Calculated properties

With r2SCAN shifted to the HSE06 gap, we obtain for potassium sodium hafnium fluoride (KNa2HfF8) (P2/m) an onset of direct absorption at 1 per μm of 4.23 eV, a computed onset above band gap of 0.00 eV, an onset of direct absorption at 10 per μm of 4.51 eV, a direct absorption at 589 nm of 0.00 per μm and an efficiency of an ideal solar cell 0.5 μm thick by direct absorption of 0.0 %.

With r2SCAN shifted to the HSE06 gap, we obtain for B5 Na1 O9 Pb1 (P21/c) an onset of direct absorption at 1 per μm of 5.97 eV, a computed onset above band gap of 0.03 eV, an onset of direct absorption at 10 per μm of 6.42 eV, a direct absorption at 589 nm of 0.00 per μm and an efficiency of an ideal solar cell 0.5 μm thick by direct absorption of 0.0 %.

Calculations on barium cadmium tungsten oxide (Ba2CdWO6) (C2/m) with r2SCAN shifted to the HSE06 gap yield an onset of direct absorption at 1 per μm of 4.85 eV, a computed onset above band gap of 0.23 eV, an onset of direct absorption at 10 per μm of 4.94 eV, a direct absorption at 589 nm of 0.00 per μm and an efficiency of an ideal solar cell 0.5 μm thick by direct absorption of 0.0 %.

With r2SCAN+U shifted to the HSE06 gap, we obtain for cobalt aluminum protactinium oxide (CoAlPaO6) (P312) an onset of direct absorption at 1 per μm of 2.90 eV, a computed onset above band gap of 0.07 eV, an onset of direct absorption at 10 per μm of 3.20 eV, a direct absorption at 589 nm of 0.00 per μm and an efficiency of an ideal solar cell 0.5 μm thick by direct absorption of 5.5 %.